Calculated properties

We ran DFT (LDA) on cubic AgAl [P2_13] and found that its electronic DOS in a window of about ±0.2 eV centered on the Fermi energy is 0.209 states/eV per atom.

We ran GFN1-xTB (tight binding) on tetragonal ZrSe [P4/nmm] (remark: doubtful: it relaxed to a cell whose proportions differ from the given one's by over 8%) and found that its electronic DOS in a window of about ±0.2 eV centered on the Fermi energy is 5.057 states/eV per atom and its Fermi velocity averaged over the Fermi surface is 0.645 10⁵ m/s.

When orthorhombic Ti3Mo5 [Amm2] is calculated with DFT-r2SCAN, the electronic DOS in a window of about ±0.2 eV centered on the Fermi energy is 1.097 states/eV per atom.

We ran vdW-DF3-opt1 on Ta5Mo3 [P4/mmm] and found that its electronic DOS in a window of about ±0.2 eV centered on the Fermi energy is 0.861 states/eV per atom.

When tetragonal Hf2AgIn [P4/mmm] is calculated with r²SCAN-L, the electronic DOS in a window of about ±0.2 eV centered on the Fermi energy is 0.778 states/eV per atom and the Fermi velocity averaged over the Fermi surface is 3.858 10⁵ m/s.

When rhombohedral MgP3 [R-3m] is calculated with DFT-PBEsol, the electronic DOS in a window of about ±0.2 eV centered on the Fermi energy is 0.352 states/eV per atom.

We ran rSCAN on orthorhombic ScV2N3 [Immm] (in the ScTi2N3 lattice) and found that its electronic DOS in a window of about ±0.2 eV centered on the Fermi energy is 0.684 states/eV per atom.

When hexagonal Sn2Te [P6_3/mmc] (in the Pt2Te lattice) is calculated with DFT-HSE06, the electronic DOS in a window of about ±0.2 eV centered on the Fermi energy is 0.405 states/eV per atom.